Computed values

MgAlF5·2H2O (Imma); r2SCAN meta-GGA; rms displacement along one axis at 298 K (Mg): 0.085 Å; rms displacement along one axis at 298 K (Al): 0.071 Å; rms displacement along one axis at 298 K (O): 0.129 Å; rms displacement along one axis at 298 K (H): 0.188 Å; rms displacement along one axis at 298 K (F): 0.100 Å
M'-TaGdO4; r2SCAN meta-GGA; rms displacement along one axis at 298 K (Gd): 0.063 Å; rms displacement along one axis at 298 K (Ta): 0.057 Å; rms displacement along one axis at 298 K (O): 0.078 Å
Fe2Al9 (P21/c); r2SCAN meta-GGA; rms displacement along one axis at 298 K (Fe): 0.063 Å; rms displacement along one axis at 298 K (Al): 0.095 Å
CuHPO4 (R-3); r2SCAN meta-GGA; rms displacement along one axis at 298 K (Cu): 0.087 Å; rms displacement along one axis at 298 K (H): 0.167 Å; rms displacement along one axis at 298 K (P): 0.078 Å; rms displacement along one axis at 298 K (O): 0.102 Å
Ho2OSeF2 (P63/m); r2SCAN meta-GGA; rms displacement along one axis at 298 K (Ho): 0.067 Å; rms displacement along one axis at 298 K (O): 0.073 Å; rms displacement along one axis at 298 K (Se): 0.076 Å; rms displacement along one axis at 298 K (F): 0.087 Å
Sn3Ba (P63/mmc); r2SCAN meta-GGA; rms displacement along one axis at 298 K (Ba): 0.129 Å; rms displacement along one axis at 298 K (Sn): 0.125 Å
FeMn5 (Cmmm); r2SCAN meta-GGA; rms displacement along one axis at 298 K (Mn): 0.081 Å; rms displacement along one axis at 298 K (Fe): 0.075 Å
Rb2NaCoF6 (Immm); r2SCAN+U; rms displacement along one axis at 298 K (Rb): 0.120 Å; rms displacement along one axis at 298 K (Na): 0.104 Å; rms displacement along one axis at 298 K (Co): 0.085 Å; rms displacement along one axis at 298 K (F): 0.126 Å
Au5MnY3 (R-3); r2SCAN meta-GGA; rms displacement along one axis at 298 K (Y): 0.102 Å; rms displacement along one axis at 298 K (Mn): 0.102 Å; rms displacement along one axis at 298 K (Au): 0.111 Å
Ca3P2 (C2/m); r2SCAN+rVV10; rms displacement along one axis at 298 K (Ca): 0.109 Å; rms displacement along one axis at 298 K (P): 0.105 Å
Fe2Na2OSe2 (I4/mmm); r2SCAN meta-GGA; rms displacement along one axis at 298 K (Na): 0.124 Å; rms displacement along one axis at 298 K (Fe): 0.103 Å; rms displacement along one axis at 298 K (O): 0.093 Å; rms displacement along one axis at 298 K (Se): 0.093 Å
BaBi2Mo4O16 (C2/c); r2SCAN meta-GGA; rms displacement along one axis at 298 K (Ba): 0.117 Å; rms displacement along one axis at 298 K (Bi): 0.102 Å; rms displacement along one axis at 298 K (Mo): 0.094 Å; rms displacement along one axis at 298 K (O): 0.119 Å